Calculations on HfZrO3S (Pmm2) (on the lattice of HfZrO3Se) with DFT (PBEsol) yield a mean distance to the nearest neighbour of 2.097 Å and a mean distance from the S site to its 2 nearest neighbours of 2.426 Å. With DFT (PBE), we obtain for a 2D form of NbO2 (niobium dioxide) (in-plane εxx = εyy = -0.5%) a mean distance to the nearest neighbour of 2.077 Å, a height between the outermost atoms of 2.360 Å, a shortest distance from Nb to its first shell of neighbours of 2.077 Å and a longest distance from Nb to its first shell of neighbours of 2.077 Å.